At the rev-vdW-DF2 level, ThZn2 (P6/mmm) shows a density of states within about 0.2 eV of the Fermi level of 1.113 states/eV per atom.
At the SCAN level, SnGe (F-43m) (+3% biaxial strain in the (001) plane) shows a density of states within about 0.2 eV of the Fermi level of 0.056 states/eV per atom, an energy relative to the unstrained cell of 13.24 meV/atom and a mean in-plane stress, positive in tension of 2.352 GPa.